Computed values

compound; space group; case; functional; remark; result
CsIr2B2; Pmna; -; r2SCAN+rVV10; -; magnetization M 0.00 μ_B/atom
Dy2NCl3; Pbcn; -; DD-RSH-CAM; 4f levels left out; calculated DD-RSH-CAM minimum direct gap minus fundamental gap 0.05 eV
Bi12In19IrO48; R-3; gap: own, wavelength: 589, thickness: 500; r2SCAN with independent particles and r2SCANh's gap, at long wavelengths; -; "independent-particle refractive index in the long-wavelength limit 2.21; independent-particle birefringence Δn in the long-wavelength limit 0.006"
As2Te3; P-31c; -; r2SCAN+rVV10; -; interlayer sliding barrier 0.67 meV/Å^2
NiNb2O6; Pbcn; -; DFT-r2SCAN; -; "elastic shear modulus 77 GPa; tensile modulus 200 GPa"
HfZr3I4F12; C2/m; -; DFT-r2SCAN; -; bulk modulus K 32 GPa
ordered CuNbSe1.5S0.5; P21/c; -; r2SCAN+rVV10; -; lowest antisite pair formation energy 4.53 eV
NaLaSiO4; Pnma; -; PBEsol, at the ground state's structure; -; predicted Ce³⁺ 5d level position below the host CBM 0.07 eV